Al3NP2 [P3m1], under an applied pressure of 20 GPa by DFT (r2SCAN) -> lowest optical phonon at the zone centre (negative if imaginary) 62.99 cm⁻¹
NaCuC2 [P4/mmm] by DFT-PBEsol -> lowest optical phonon at the zone centre (negative if imaginary) 90.59 cm⁻¹
NaGeP [R3m] by DFT-PBEsol -> lowest optical phonon at the zone centre (negative if imaginary) 104.5 cm⁻¹, mean electronic relative permittivity 10.63, long-wavelength refractive index (mean over directions) 3.261
K2LaBiS4 [P2/m] by DFT-PBEsol -> lowest optical phonon at the zone centre (negative if imaginary) 46.79 cm⁻¹, mean electronic relative permittivity 6.026, long-wavelength refractive index (mean over directions) 2.455
CaGaAlS4 [P4/nbm] by DFT-PBEsol -> lowest optical phonon at the zone centre (negative if imaginary) 86.36 cm⁻¹, mean electronic relative permittivity 5.712, mean lattice thermal conductivity at 300 K 3.242 W/(m K), lattice thermal conductivity across the c axis at 300 K 2.175 W/(m K), lattice thermal conductivity along the c axis at 300 K 5.374 W/(m K), mean lattice thermal conductivity at 300 K with a single isotope of each element 3.267 W/(m K)
SnPt3S8 [C2/m] by r2SCAN+D3(BJ) -> lowest optical phonon at the zone centre (negative if imaginary) 29.78 cm⁻¹
SrPdSb [P-6m2] by DFT (LDA) -> lowest optical phonon at the zone centre (negative if imaginary) 84.15 cm⁻¹
Ag5InO4 [P2/m] by DFT-PBEsol -> lowest optical phonon at the zone centre (negative if imaginary) -137.2 cm⁻¹